DFT results

Within rev-vdW-DF2, Al(CH3)I adsorbed on Al/Sc-terminated Al3Sc(111) is found to have a net Bader charge of the adsorbate of -0.36 e, a ΔΦ_ads at an area of 1.16 nm² per adsorbate of 0.04 eV and an ω_max of the adsorbate (harmonic) of 3020 cm⁻¹.

Within harmonic transition-state theory on r2SCAN+rVV10//rev-vdW-DF2, the surface reaction CHCHCHCCH_ads → CHCHCHC_ads + CH_ads at the Co/Si-terminated (100) surface of CoSi (remark: the same calculation in rev-vdW-DF2 missed its lab check on barriers; the slab's lower magnetic state isn't used) is found to have a log₁₀ of the forward rate constant k_f (s⁻¹) at 200 °C of -0.6, a log₁₀ of the forward rate constant k_f (s⁻¹) at 300 °C of 1.9, a log₁₀ of the forward rate constant k_f (s⁻¹) at 400 °C of 3.7 and a log10 k_b (s⁻¹ per site, unit coverages) at 300 °C of -0.9.

The reaction RuO4 → RuO3* + O* at a full inhibitor layer of aniline (bound by aniline → C6H6N* + ½ H2; 5.4 per nm²), less one molecule per cell, on clean (111) facet of Cu (1.48 nm² cell) was studied in r2SCAN+rVV10 (remark: not checked against measurements), where its reaction energy with the products still adsorbed, referenced to the separated reactants equals -2.32 eV.

Within transition-state theory on rev-vdW-DF2//r2SCAN+rVV10, the reaction SiMe2(NMe2)2 → C6H17N2Si* + H* (by C-H scission; SiMe2(NMe2)2 = bis(dimethylamino)dimethylsilane) on clean (110) facet of Mo (1.12 nm² cell, gas at 10 Pa) (remark: this method missed its lab check on sticking probabilities; crowded by its periodic images; with estimated vibrations) is found to have an Arrhenius parameter E_a for the rate constant from the adsorbed state at 250 °C of 0.23 eV and a log10 of the surface reaction rate constant relative to the adsorbed state, k in s⁻¹, T = 250 °C of 11.0.

Within r2SCAN, one hydrogen atom introduced into the amorphous Ta₄N₅ structure (in one cell, at the highest saddle of the easiest endless path, with nearby atoms Ta 1.72, Ta 1.80, Ta 2.00 Å away) (remark: a learned potential made the glass; no mode is imaginary here, as the unstable one also moves the host) is found to have a lowest of the three local vibrational mode (LVM) frequencies of H in the frozen host of 328 cm⁻¹, a H vibrational frequency (host atoms fixed, middle of three modes) of 1644 cm⁻¹ and a frequency of the highest of three localized H vibrations with the host held fixed of 2190 cm⁻¹.

Within r2SCAN, a Ga atom (bonded to 5 O; 3.58 Å from the defect) at an O vacancy holding two H (charge +2; as one H on metal and a hydroxyl; the missing O was bonded to 1 Ga and 3 Zn; nearest metals Zn at 1.8 Å, Zn at 1.9 Å, Zn at 2.1 Å, Ga at 2.4 Å and In at 3.4 Å) in amorphous multicomponent oxide with In, Ga and Zn cations in a mole ratio of 1:2:1 (remark: such values missed their lab check; a learned potential made the glass) is found to have a C_Q(⁷¹Ga) of 11.5 MHz and an electric field gradient asymmetry parameter of 0.80.

Within r2SCAN with semicore states, an O atom (bonded to 3 Ga at 1.83 to 1.88 Å) in amorphous In-Ga oxide (In:Ga = 1:1) (defect-free, quenched sample 2) (remark: such values missed their lab check; a learned potential made the glass) is found to have a C_Q (e²qQ/h) of ¹⁷O of 5.99 MHz.

Within HSE06 on r2SCAN geometries, a Zn atom (neighbours O at 1.94, 1.99, 2.01 and 2.02 Å; nearest metal Zn at 2.92 Å; 2.48 Å from the defect) at interstitial H (charge 0; as H on metal; nearest metals Zn at 1.8 Å, Zn at 1.8 Å, Zn at 2.5 Å, Zn at 2.6 Å and Ga at 2.8 Å) in low-density amorphous structure of InGaZnO₄ at 5.53 grams per cubic centimetre (remark: a learned potential made the glass; the structure isn't a minimum in HSE06; the isotropic part lacks core polarization; this form is never the stable one in HSE06) is found to have an a_iso(⁶⁷Zn) of -7.5 MHz, a ⁶⁷Zn hyperfine tensor eigenvalue closest to zero of -6.8 MHz, a ⁶⁷Zn HFC tensor principal value of intermediate magnitude of -7.5 MHz and a principal ⁶⁷Zn hyperfine coupling constant of largest magnitude of -8.2 MHz.

the gas-phase dissociative ionization e⁻ + ZnEt2(PMe3) → ZnEt(PMe3)⁺ + C2H5 + 2 e⁻ was studied in r2SCAN-D4//ωB97X-D3(BJ) (remark: not checked against measurements), where its 0 K thermochemical limit for the reaction equals 7.01 eV.

the reaction TaF₂* + H* → TaF* + HF* on Si-terminated TaSi₂(101̄2) was studied in RPBE//rev-vdW-DF2 (remark: the saddle is only one stage's, and another may be higher; DFT didn't follow the whole path), where its E_a relative to separately adsorbed reactants equals 1.48 eV.

Within r2SCAN, Al-site Ta at the energy barrier top for 1/6[112̄] shear on (111) in Al [Fm3̄m] (remark: not checked against measurements; the reference site may not be converged) is found to have an E_seg at the site nearest the fault plane, negative for binding of -0.036 eV and a change in fault energy per 1% of sites, estimated for a dilute random solid solution of -1.2 mJ/m².

Within one-shot HSE06 on r2SCAN+rVV10 orbitals and geometries, a nonpolar o-phase (Pbcn) Hf₀.₅Zr₀.₅O₂ (010) film with 5 layers of metal ions and vacuum on both sides (indexed on a 4.9 × 5.7 × 5.2 Å cell, Hf and Zr in alternate planes, bare) (remark: not checked against measurements; the k-mesh can miss a band edge) is found to have an E_vac − E_VBM at the surface with the higher E_vac of 8.02 eV, an ionisation energy on the lower-vacuum-level side of 7.80 eV, an EA (higher-vacuum-level surface) of 2.57 eV, a χ (surface with lower E_vac) of 2.34 eV and a computed VBM–CBM gap (counting any surface states) of 5.5 eV.

the gas-phase reaction Zn(C2H5)Cl → Zn(C2H5) + Cl was studied in ωB97M-V//PBE0-D3(BJ) (remark: not checked against measurements), where its reaction enthalpy at 298 K equals 454.4 kJ mol⁻¹.

Within r2SCAN+rVV10, H₂ adsorbed on freestanding graphene (coverage 0.77 per nm², intact) is found to have a binding energy to the surface (negative if bound) of -0.05 eV.

Within transition-state theory on ωB97M-V//r2SCAN+rVV10, the reaction O-H* + SnMe4 → O-SnMe3* + CH4 (first ligand exchange) on hydroxylated wurtzite ZnO(0001), OH_br density = 5.6 nm⁻² (br = bridging) (1.08 nm² cell) (remark: r2SCAN+rVV10 missed its lab check on barriers; the polar slab has an unscreened field) is found to have a log10 of the rate constant in s⁻¹ from the adsorbed state at 100 °C of 2.2, a log10 of the rate constant in s⁻¹ from the adsorbed state at 200 °C of 4.3, a log10 of the rate constant in s⁻¹ from the adsorbed state at 300 °C of 5.7 and a log10 of the rate constant in s⁻¹ from the adsorbed state at 400 °C of 6.6.

Within PBEsol on r2SCAN geometries, slip on (010) with slip vector [001] in PtGe [Pnma] (between atomic planes 1.86 Å apart, axes b < a < c) (remark: not checked against measurements) is found to have an unstable stacking fault energy γ_usf with relaxation only normal to the slip plane of 1457 mJ/m².

the formation of 2 phosphorus adatoms from adsorbed P2 on silicon-terminated PtSi(011) in the b < a < c cell setting was studied in harmonic transition-state theory on rev-vdW-DF2 (remark: this method missed its lab check on barriers), where its log₁₀ of the forward rate constant k_f (s⁻¹) at 200 °C equals 5.1, its log₁₀ of the forward rate constant k_f (s⁻¹) at 300 °C equals 6.5, its log₁₀ of the forward rate constant k_f (s⁻¹) at 400 °C equals 7.5 and its log10 k_b (s⁻¹ per site, unit coverages) at 300 °C equals 12.0.

gaseous NbOCl3 (name: trichlorooxoniobium) was studied in CCSD(T)//ωB97X-D3(BJ) (remark: not checked against measurements), where its vertical IE equals 12.14 eV, its adiabatic ionization energy (AIE) equals 11.83 eV, its vertical electron affinity equals 1.55 eV, its adiabatic electron affinity equals 2.17 eV and its VDE of the anion equals 2.58 eV.

Within scalar-relativistic CCSD(T), an isolated pair of neutral Ru atoms (lowest electronic state found, classical scattering by the repulsive part of the potential, by centre-of-mass energy) (remark: not checked against measurements; less sure, as one determinant describes the pair poorly) is found to have a MTCS at 100 eV of 4.42 Å², a MTCS at 300 eV of 3.00 Å², a MTCS at 1000 eV of 1.79 Å² and a MTCS at 3000 eV of 0.969 Å².

Within r2SCAN, an O atom (neighbours Zn at 1.95 Å (which has 5 O), In at 2.04 Å (5 O), In at 2.12 Å (6 O); 2.78 Å from the defect) at an O vacancy (charge 0; the missing O was bonded to 4 In; nearest metals In at 2.2 Å, In at 2.2 Å, In at 2.4 Å, In at 2.4 Å and In at 3.1 Å) in amorphous multicomponent oxide with In, Ga and Zn cations in a mole ratio of 4:2:3 (remark: not checked against measurements; a learned potential made the glass; with the core hole its sign may differ) is found to have an initial-state ΔBE(O 1s) vs. the O mean in the defect-free film of -0.75 eV and an O 1s binding energy shift without final-state effects, relative to the same atom in the absence of the defect of -0.47 eV.

Within RPBE//r2SCAN+rVV10, the etch step *RuO + *F → RuOF(g) (the Ru is an adatom, and takes F from the terrace) on (0001) surface of ruthenium carrying 4.0 F per nm² on the terrace (1.01 nm² cell) (remark: not checked against measurements; a higher saddle may lie on the way; a structure isn't fully relaxed; its electronic state is in doubt) is found to have an activation energy barrier of 0.61 eV and an activation energy of the reverse reaction, measured from the adsorbed products of 0.56 eV.

Within rev-vdW-DF2, the reaction cyclo[CH(SiI2)CHCHCHCH]* → cyclo[CH(SiI)CHCHCHCH]* + I* on Ni-terminated δ-Ni2Si(100) (axes b < a < c) is found to have a Si-I separation at the saddle point for the dissociating bond of 3.39 Å, a magnitude of the imaginary vibrational wavenumber at the saddle point, slab kept rigid of 21 cm⁻¹, a net QTAIM charge on the adsorbate in the transition state of -0.30 e and a zero-point vibrational energy correction to the forward reaction barrier of -0.01 eV.

W on In's site near the interface of amorphous Al2O3 on bixbyite In2O3(001) (3.7 Å into the bixbyite In2O3 from interface 1) was studied in TASK (remark: one site in one model; the same calculation in HSE06 missed its lab check), where its E(+3/+2) − E_V in bixbyite In₂O₃ equals 1.91 eV.

a free-standing (101) slab of tetragonal (P42/nmc) HfO₂ with 5 cation layers (indexed on a 3.6 × 3.6 × 5.2 Å cell, with 3 H2O taken up on each face per 45 Å² cell) was studied in LDA on r2SCAN+rVV10 geometries (remark: not checked against measurements), where its parent-crystal ΔE vs. bulk monoclinic (P21/c) equals 114.6 meV per cation.